Simulation summary

| Formula | Case | Functional | Remark | C_Q (e²qQ/h) of ¹⁷O [MHz] | η_Q |
|---|---|---|---|---|---|
| a-InGaZnO4 at a low density of 4.75 g/cm³ | O atom (bonded to 2 Ga and 1 Zn; to 1 In, 2 Ga and 1 Zn without the defect; 2.33 Å from the defect) at interstitial H (charge -1; as a hydroxyl; nearest metals Zn at 2.6 Å, Zn at 2.6 Å, In at 2.7 Å, Ga at 2.8 Å and Ga at 3.1 Å) | DFT-r2SCAN | such values missed their lab check; a learned potential made the glass; metals trap two of the electrons, and in HSE06 such forms are almost never as stable as charge +1; the sign means little, as η is near 1 | -4.21 | 0.92 |